First-principles data

Fe1 Si2 [#64], +3% biaxial strain in the (100) plane by DFT-PBEsol (remark: doubtful: two programs disagree under PBEsol) -> electron effective mass 3.48 m_e
Cs3 F6 Rh1 [#148] by DFT-HSE06 (remark: doubtful) -> electron effective mass 2.03 m_e
In2 O7 Si2 [#227], +1% biaxial strain in the (001) plane by DFT-PBEsol -> electron effective mass 0.27 m_e
C4H8N3O4As [#1], on the lattice of C4H8N3O4P by PBEsol+D3(BJ) (remark: doubtful) -> electron effective mass 5.30 m_e
Y6IrO12 [R-3], +3% uniaxial strain along [0001] by DFT-r2SCAN (remark: doubtful) -> electron effective mass 2.26 m_e
O6 Pb1 Sn2 Zn1 [#146] by DFT (LDA) -> electron effective mass 0.49 m_e
Hf2 La2 O5 Se2 [#139], -0.75% biaxial strain in the (001) plane by DFT-r2SCAN -> electron effective mass 0.58 m_e
Li3 Nb1 O4 [#13] by SOGGA11 -> electron effective mass 1.82 m_e